We ran r2SCAN on a Nb2RhCo2(100) slab (P4/mbm, No. 127) (6.7-Å-thick slab) and found that its mean distance to the closest neighbouring atom is 2.457 Å, its vertical distance between the film's topmost and bottommost nuclei is 5.273 Å and its shortest interatomic distance d_min is 2.379 Å. We ran PBEsol on Y4AlS3 (Cmmm) and found that its D(E) averaged from about 0.4 eV below to about 0.4 eV above EF is 0.384 states/eV per atom. We ran r2SCAN on a Ti4SiBi2(101) slab (I4/mcm, No. 140) (4.4-Å-thick slab) and found that its workfunction is 4.27 eV. We ran MACE-MPA-0+D3(BJ) (machine-learned potential) on the point defect P_S (site 6 of 6) in HfTiS3Se (Cm, No. 8) (1 in every 18 substituted) and found that its substitutional energy is 2.04 eV.